DFT results

Task: estimate the r²SCAN+rVV10//rev-vdW-DF2 result for MoO2I on the (110) surface of molybdenum precovered with 6.2 oxygen atoms per nm² (1.12 nm² surface supercell) (remark: the same calculation in rev-vdW-DF2 missed its lab check on clean surfaces; the layer rearranges into a higher form than its reference, and a lower one may exist; a bond is so stretched that an adsorbate may be little more than its pieces; an adsorbed state may be short-lived).
Answer: adsorption energy relative to that on the clean surface (positive = destabilized) 1.75 eV

Q: What does PBEsol on HSE06 geometries give for a vacancy of O in rutile TiO2 (P42/mnm) (charge +1, spin 1/2, about Cs symmetry, nucleus: Ti with 6 O at 1.91 to 1.99 Å, 3.51 Å from the atom with the most spin) (remark: hardly checked against measurements for such a metal; the defect's images may have set the spin's place; its structure isn't quite that of the measured centre; the orbital term is left out, and may be large)?
A: The ⁴⁷Ti anisotropic hyperfine coupling b (A∥ = a + 2b) is -0.48 MHz.

Task: estimate the rev-vdW-DF2 result for the reaction Ti(HI)NI* → TiNI* + HI* on N/Ti-terminated TiN(100).
Answer: transition-state Ti–I bond length for the bond being broken 3.80 Å, ν‡ (magnitude of the imaginary frequency, fixed slab) 29 cm⁻¹, q_Bader(ads) at the TS -0.51 e and ZPE correction to Ea,fwd 0.00 eV

Q: What does B2GP-PLYP-D3(BJ)//ωB97X-D3(BJ) give for the gas-phase ion-pair formation e⁻ + InH2(NH3) → InH2⁻ + NH3⁺ + e⁻ (remark: not checked against measurements)?
A: The reaction threshold energy from thermochemistry at 0 K is 9.31 eV.

Q: What does RPBE//rev-vdW-DF2 give for *SiCl2I2 → *SiClI2 + *Cl on t-MoSi2(112) (tetragonal phase, Si-terminated) (remark: not checked against measurements; an adsorbate has partly split)?
A: The reaction energy with each species adsorbed separately is -1.21 eV.

Q: What does HSE06 (partly with r²SCAN force constants) + T-matrix and Boltzmann transport give for Se replacing As in gallium monoarsenide (1×10²⁰ cm⁻³ of defects in the +1 charge state, neglecting phonon-carrier scattering) (remark: the same calculation in r2SCAN missed its lab check on dopants that give free carriers; the defect's scattering is probably a little low)?
A: The lattice thermal conductivity reduction at 300 K is 11 % and the additional thermal resistivity at 300 K is 2.6 m K/kW.

Q: What does r²SCAN+rVV10 with HSE06 band edges + a polaron self-interaction correction give for an interstitial N atom in ordered In0.75Al0.25As (P-43m, #215) (ordered alloy, chemical potentials referenced to the elemental phases) (remark: a lower state may be missing; not checked against measurements)?
A: The energy of defect formation with the Fermi level at the gap centre is 2.25 eV and the stable charge state q at midgap EF is 0.00 e.

Q: What does r²SCAN-D4//PBE0-D3(BJ) give for the gas-phase reaction Ir(dmp)3 → Ir(dmp)2 + dmp (dmp: 3-dimethylaminopropyl) (remark: not checked against measurements)?
A: The BDE at 298 K is 263.9 kJ mol⁻¹.

Q: What does r²SCAN+rVV10 give for wurtzite ZnO with 16.7% Mg on the cation sublattice (film orientation (0001), -1% biaxial strain, Zn40Mg8O48 simulation cell, one quasi-random structure)?
A: The mean Bader charge on Zn atoms is 1.28 e, the mean Bader charge on Mg atoms is 1.74 e and the mean Bader charge on O atoms is -1.36 e.

Q: What does r2SCAN give for P replacing Al in alpha-aluminum(III) oxide (total magnetic moment 0 μB for q = +2 and 1 μB for q = +1) (remark: one charge is never the lowest (negative U); such barriers missed their lab check, and real ones can be far lower)?
A: The Eb,p (classical, CC diagram, q = +1 before capture) is 0.48 eV.

Task: estimate the r²SCAN ΔSCF on r²SCAN+rVV10 geometries result for an O atom (bonded to 3 W of the surface) of reacted MoOCl4 (split into Cl2Mo (on W), O (on W) and 2 × Cl (on W)) on uncovered (110) face of tungsten (at a coverage of 0.88/nm²) (remark: not checked against measurements; other products may be lower).
Answer: O 1s BE shift (after adding the work function of the surface without adsorbates, reference: O attached to Mo in MoOCl4 vapor) -3.65 eV, O 1s initial-state shift vs. Mo-bound O in MoOCl4(g), adsorbate-free surface work function added -1.24 eV and final-state relaxation contribution to the O 1s chemical shift from oxygen bonded to molybdenum in the free MoOCl4 molecule, vacuum-referenced by adding the adsorbate-free surface's work function -2.41 eV

Q: What does r2SCAN give for an O atom (bonded to 2 In and 1 Ga; 3.26 Å from the defect) at an O vacancy holding two H (charge +2; as one H on metal and a hydroxyl; the missing O was bonded to 1 In, 1 Ga and 2 Zn; nearest metals In at 2.0 Å, Zn at 2.2 Å, Zn at 2.4 Å, Ga at 2.6 Å and Zn at 3.5 Å) in amorphous In-Ga-Zn oxide (In:Ga:Zn = 1:1:2) (remark: not checked against measurements; a learned potential made the glass; includes a lasting rearrangement of the glass; without the cell's charged background, about 0.2 eV higher per unit of positive charge; with the core hole its sign may differ)?
A: The initial-state chemical shift of the O 1s binding energy from its mean in the defect-free film is 0.07 eV and the O 1s binding energy shift in the initial-state approximation, relative to the same atom without the defect is -0.02 eV.

Task: estimate the PBEsol result for the 8-formula-unit BaTiO3 perovskite supercell with 1 Hf substituted for Ti (fully relaxed, R3m, pseudocubic setting, a ≤ b ≤ c) (remark: the same calculation in r2SCAN+rVV10 missed its lab check; the cell is polar, so this may be a frozen ferroelectric's response).
Answer: a-axis soft-mode frequency 160 cm⁻¹, soft-mode frequency (E ∥ b) 160 cm⁻¹, soft TO mode frequency for E ∥ c 160 cm⁻¹, soft-mode fraction of the ionic dielectric constant along a 0.23, proportion of the ionic dielectric response along b arising from the soft phonon 0.23 and soft-mode fraction of the ionic dielectric constant along c 0.23

Q: What does HISS + transition-state theory with a kT/h prefactor give for defect-free O site near the all-amorphous interface of HfO2 on InGa3Zn2O8 (0.7 Å into the amorphous InGa3Zn2O8 from interface 2, total charge +1, reaction: O-H → H on another O, sought towards the channel's middle) (remark: one path at one site in one model; an end point may not be fully relaxed; may include a change elsewhere in the stack; the products have a lower arrangement; not checked against measurements)?
A: The log10(k_rev/s⁻¹) with zero-point energy correction at 125 °C is 9.4 and the log10(k_rev/s⁻¹) with zero-point energy correction at 400 °C is 11.1.

Task: estimate the r²SCAN+rVV10 result for a gain peak (mostly the symmetric C-H stretch of CH2 bonded to C and S) in the infrared difference spectrum (after less before, reacting groups only, field normal to the surface, 20 cm-1 line width) of the step OH* + EtSH → SEt* + H2O on hydroxylated monoclinic HfO2(-111), with 2.3 terminal OH and 2.3 bridging OH per nm² (1.3 nm² cell) (remark: not checked against measurements; the product may have lower forms).
Answer: IR intensity gain per cell, expressed as a single line of equal peak height 4.0 km/mol

Q: What does LDA give for Pca2₁ ZrO2 with 12.5% Fe on cation sites, compensated by vacancies on 3.12% of O sites (zero stress, single Zr28Fe4O62 SQS, single domain, axis 1 ∥ long axis, axis 3 ∥ P (fluorite reference)) (remark: not checked against measurements; the gap is narrow, which makes responses unsure)?
A: The piezoelectric tensor component d33 is -3.4 pm/V, the piezoelectric tensor component d31 is 0.5 pm/V, the piezoelectric tensor component d32 is -6.5 pm/V, the piezoelectric tensor component d15 is -1.1 pm/V, the piezoelectric tensor component d24 is 14.4 pm/V and the thin-film piezoelectric coefficient d33,f along c, substrate-clamped is -5.56 pm/V.